Formula & System & Functional & Remark & Initial-state Zn 1s core-level binding energy shift relative to the Zn average in the defect-free film [eV] & Initial-state Zn 1s core-level binding energy shift relative to the same atom in the defect-free structure [eV] \\
\hline
a-InGaZnO$_{4}$ & Zn atom (bonded to 4 O; 2.61 Å from the defect) at interstitial H (charge +1; as a hydroxyl; nearest metals Ga at 2.5 Å, Zn at 2.5 Å, Zn at 2.5 Å, Zn at 2.6 Å and Ga at 3.0 Å) & r2SCAN & not checked against measurements; a learned potential made the glass; without the cell's charged background, about 0.2 eV higher per unit of positive charge; with the core hole its sign may differ & 0.44 & 0.42 \\